Simulation summary

## Mn2LiKO4 (space group Pmn2_1, no. 31)
r2SCAN+U+rVV10 results
largest atomic moment: 3.28 μB
magnetisation: 0.00 T
lead of parallel spins over the best other order: -64.2 meV per magnetic atom

## Si3H3N2Cl7 (space group P1, no. 1)
r2SCAN+rVV10 results
volume: 21.7 Å³/atom

## AmCmO3 (space group P3m1, no. 156)
DFT (r2SCAN) results
largest atomic moment: 6.29 μB
magnetisation: 0.00 T
lead of parallel spins over the best other order: -14 meV per magnetic atom

## SnCrTlS4 (space group Pm, no. 6)
r2SCAN+rVV10 results
density: 4.93 g/cm³
energy above competing phases: -11 meV/atom
cohesive energy: 3.86 eV/atom

## MoBrCl3 (space group Immm, no. 71)
HSEsol results
formation energy: -0.88 eV/atom

## BaSrF4 (space group P4/mmm)
DFT (r2SCAN) results
shear modulus: 30 GPa
Young's modulus: 78 GPa

## WFeMn2O6 (space group P1, no. 1)
r2SCAN+U results
formation energy: -2.01 eV/atom

## ZrYSb (space group I4/mmm, no. 139)
r2SCAN+rVV10 results
density: 6.65 g/cm³
energy above competing phases: 14 meV/atom
cohesive energy: 5.33 eV/atom
states at Fermi level: 0.93 per eV per atom